| formula | symmetry | case | functional | remark | result |
|---|---|---|---|---|---|
| CuSe3 | P4/mmm, tetragonal | - | PBE+D3(BJ) | doubtful | near-Fermi-level density of states (DOS, window half-width ≈ 0.2 eV) 0.361 states/eV per atom; mean carrier speed at the Fermi energy 11.69 10⁵ m/s |
| NaYAsBr | P4/mmm, tetragonal | -1% (001) biaxial strain | DFT-LDA | doubtful | near-Fermi-level density of states (DOS, window half-width ≈ 0.2 eV) 0.034 states/eV per atom |
| TiTaGe2Si2 | F222, orthorhombic | -0.8% (001) biaxial strain | DFT-LDA | - | near-Fermi-level density of states (DOS, window half-width ≈ 0.2 eV) 0.266 states/eV per atom; strain-induced change in total energy 2.018 meV/atom; direction-averaged in-plane stress σ_ip (positive for tension) -2.834 GPa |
| CeMo2CSi2 | P4/mmm, tetragonal | +1.5% (110) biaxial strain | r2SCAN meta-GGA | doubtful | near-Fermi-level density of states (DOS, window half-width ≈ 0.2 eV) 0.740 states/eV per atom |